DFT results

Sr2Ag3In6 (space group P-62m), (10-10) surface, 21.9 Å film by PBEsol (remark: doubtful) -> density of states N(E) averaged over approximately E_F ± 0.2 eV 0.388 states/eV per atom
Cr3Si-type Nb₃Si, Mg_Si center, 1 of 8 replaced by r²SCAN+D3(BJ)-ATM -> energy of substitution 2.76 eV